Task: estimate the r2SCAN+rVV10 result for Rb2NaAu3Bi2 (#11).
Answer: density 8.22 g/cm³ and cohesive energy 2.78 eV/atom

Task: estimate the r2SCAN+rVV10 result for CsCu2Br3 (#63).
Answer: density 4.95 g/cm³, energy above competing phases 1 meV/atom and cohesive energy 3.18 eV/atom

Q: What does r2SCAN+rVV10 give for Cs3SbS2F4 (Cm)?
A: The density is 3.99 g/cm³ and the cohesive energy is 3.62 eV/atom.

Task: estimate the r2SCAN+U result for RbCrO2 (R-3m).
Answer: density 5.40 g/cm³

Q: What does PBE give for Y3Rh2As2 (#166)?
A: The density is 6.39 g/cm³, the energy above competing phases is 155 meV/atom, the cohesive energy is 5.34 eV/atom and the states at Fermi level is 0.69 per eV per atom.

Q: What does r²SCAN give for KBaLaI6 (#163)?
A: The density is 3.88 g/cm³, the energy above competing phases is 53 meV/atom and the cohesive energy is 3.42 eV/atom.

Q: What does PBE give for V7S8 (#164)?
A: The density is 4.60 g/cm³, the energy above competing phases is 72 meV/atom, the cohesive energy is 5.07 eV/atom and the states at Fermi level is 0.58 per eV per atom.
In experiments on V7S8 (eliopoulosite, P3221), the density is 4.545 g/cm³ (single crystal, natural, about 6% Ni, Fe, Co, Mo for V, X-ray density).

Task: estimate the r2SCAN+U result for NaFeCrO4 (Pc).
Answer: density 3.84 g/cm³

Q: What does r2SCAN+rVV10 give for IrIBr2 (#12)?
A: The density is 7.02 g/cm³, the energy above competing phases is 2 meV/atom and the cohesive energy is 3.33 eV/atom.

Task: estimate the r²SCAN result for Cs2Np2O7 (C2/m).
Answer: density 6.61 g/cm³, energy above competing phases -41 meV/atom and cohesive energy 5.57 eV/atom

Task: estimate the r2SCAN+U+rVV10 result for CsMo2Br6Cl (#141).
Answer: density 4.68 g/cm³ and energy above competing phases 62 meV/atom

Task: estimate the PBE result for Ru2AlSi (Fm-3m).
Answer: density 8.26 g/cm³, cohesive energy 6.06 eV/atom and states at Fermi level 0.47 per eV per atom

Q: What does r2SCAN+rVV10 give for LiCuFe2Te4 (I-42m)?
A: The density is 5.32 g/cm³, the energy above competing phases is 100 meV/atom and the cohesive energy is 3.42 eV/atom.

Q: What does r²SCAN give for CsFeRuAs2 (#51)?
A: The density is 6.01 g/cm³, the energy above competing phases is 3 meV/atom, the cohesive energy is 3.92 eV/atom and the states at Fermi level is 0.33 per eV per atom.

Q: What does r²SCAN give for YInO3 (#194)?
A: The density is 5.91 g/cm³, the energy above competing phases is 26 meV/atom and the cohesive energy is 5.84 eV/atom.

Q: What does PBE give for CaCu2O3 (Pmmn)?
A: The density is 4.65 g/cm³, the energy above competing phases is 32 meV/atom and the cohesive energy is 4.41 eV/atom.

Q: What does PBE give for PrCo2Ge2 (#139)?
A: The density is 7.92 g/cm³, the energy above competing phases is -51 meV/atom and the states at Fermi level is 0.68 per eV per atom.

Task: estimate the PBE result for K2Re3As3 (P-6m2).
Answer: density 7.27 g/cm³, cohesive energy 4.52 eV/atom and states at Fermi level 0.68 per eV per atom

Q: What does r2SCAN+rVV10 give for Li2CN2 (#58)?
A: The density is 1.75 g/cm³ and the cohesive energy is 4.85 eV/atom.
In experiments on Li2CN2 (tetragonal, I4/mmm), the density is 1.51 g/cm³.

Q: What does r2SCAN+D4 give for PI4Cl3 (#11)?
A: The density is 3.31 g/cm³.

Q: What does r²SCAN give for Sr2RhO4 (#139)?
A: The density is 5.94 g/cm³, the energy above competing phases is 12 meV/atom, the cohesive energy is 5.12 eV/atom and the states at Fermi level is 0.29 per eV per atom.

Q: What does r2SCAN+rVV10 give for Cd3AsI3 (#25)?
A: The density is 5.17 g/cm³, the energy above competing phases is 15 meV/atom and the cohesive energy is 2.13 eV/atom.

Task: estimate the r2SCAN+U result for FeScF6 (Imma).
Answer: density 2.38 g/cm³ and energy above competing phases 29 meV/atom

Task: estimate the r²SCAN result for Bi4MnS7 (#12).
Answer: density 6.21 g/cm³, energy above competing phases 4 meV/atom and cohesive energy 3.29 eV/atom

Q: What does r2SCAN+U give for MnVF4 (#14)?
A: The density is 3.92 g/cm³ and the energy above competing phases is 2 meV/atom.

Q: What does r²SCAN give for NaFe(BF4)F2 (P2/c)?
A: The density is 2.49 g/cm³ and the cohesive energy is 4.74 eV/atom.

Task: estimate the r²SCAN result for RbPdF3 (Pm-3m).
Answer: density 5.20 g/cm³, energy above competing phases -38 meV/atom and cohesive energy 3.64 eV/atom
When it is measured, the density is 5.16 g/cm³ (cubic perovskite, single crystal, pycnometry).

Task: estimate the r²SCAN result for KSc2F7 (#65).
Answer: density 3.40 g/cm³ and cohesive energy 5.53 eV/atom

Task: estimate the r²SCAN result for Eu3Lu4O9 (#12).
Answer: density 9.45 g/cm³, energy above competing phases 49 meV/atom, cohesive energy 6.59 eV/atom and states at Fermi level 0.20 per eV per atom

Task: estimate the r2SCAN+rVV10 result for Cs3NiO4 (#121).
Answer: density 4.64 g/cm³ and cohesive energy 3.49 eV/atom

Q: What does r²SCAN give for Rb4CuO4 (#2)?
A: The density is 4.15 g/cm³, the energy above competing phases is 67 meV/atom and the cohesive energy is 3.12 eV/atom.

Task: estimate the r²SCAN result for TiO2 (#5).
Answer: density 3.05 g/cm³, energy above competing phases 104 meV/atom and cohesive energy 6.68 eV/atom
In experiments on TiO2 (phase not stated), the density is 4.26 g/cm³ (theoretical density) and the cohesive energy is 1913 kJ/mol (standard enthalpy of atomisation at 298 K).